Crystal  Symmetry  Functional  Result
La7Pt2In2  Imm2  r²SCAN  computed electronic band gap 0.00 eV
monoclinic Cr₅LiS₈  Cm  r2SCAN shifted to the HSE06 gap  589 nm refractive index for polarization 36° off the c-axis 3.20; refractive index for 589 nm light polarised at an angle of 52° to the a-axis 3.31; refractive index n along [010] at λ = 589 nm 3.41
tetragonal HfIn₂Mg  P4/mmm  r²SCAN  Vzz(Mg) 0.15 ×10²¹ V/m²; asymmetry parameter of the electric field gradient at Mg 0.00; unsigned quadrupole coupling constant (QCC) of Mg 0.726 MHz; highest ν_NQR(Mg) 0.218 MHz; Vzz(Hf) 19.8 ×10²¹ V/m²; asymmetry parameter of the electric field gradient at Hf 0.00
trigonal Al₆BTa₁₀  P-31m  r²SCAN  mean imaginary part of the interband dielectric function from 800 to 2500 nm 35
orthorhombic AgBiZr₆  Fmmm  r²SCAN  interband imaginary permittivity ε″ at 0.5 eV 66; interband imaginary permittivity ε″ at 0.75 eV 43; interband imaginary permittivity ε″ at 1 eV 40; interband imaginary permittivity ε″ at 1.25 eV 31; interband imaginary permittivity ε″ at 1.5 eV 26; interband imaginary permittivity ε″ at 2 eV 21
tetragonal HfPdRh₂  P4/mmm  r²SCAN  real part of the dielectric function at 633 nm 4.1; imaginary part of the dielectric function at 633 nm 14
hexagonal Ga₄SSe₃  P6₃mc  r2SCAN+rVV10  basal-plane hole effective mass 1.9 m_e; effective mass of holes in the c direction 0.17 m_e
cubic AgInScZn  F-43m  r²SCAN  volume-normalised absorption cross-section of a small spherical particle in water over 400–700 nm 15 μm²/μm³; volume-normalised absorption cross-section of a small spherical particle in water over 700–1350 nm 4.6 μm²/μm³
MgMnSnO4  Imma  r2SCAN+U  electron band mass 0.33 m_e
CrNiB  C2/m  r²SCAN  total magnetic moment per atom 0.00 μB per atom
orthorhombic Co₃TaTi₂  Imma  r²SCAN  abs(m_spin) on Ti (SOC) 0.18 μB; abs(m_spin) on Co (SOC) 1.49 μB; net spin magnetic moment including spin–orbit interaction 3.74 μB per formula unit
orthorhombic AgLi₂PS₄  Pmn2₁  HSE06  computed Eg^dir 3.74 eV; computed band gap with SOC 3.65 eV